DFT results

crystal & symmetry & method & result \\
\hline
La₆NiRhIr₂ & R3 & DFT (r2SCAN) & nearest neighbours (La–Ni) 2.84 Å; nearest neighbours (La–Rh) 2.88 Å; nearest neighbours (La–Ir) 2.89 Å \\
Zr₂Cu₄As₅ & I4/mmm & DFT (r2SCAN) & interband ε2 (3 eV) 13; interband ε2 (5 eV) 11 \\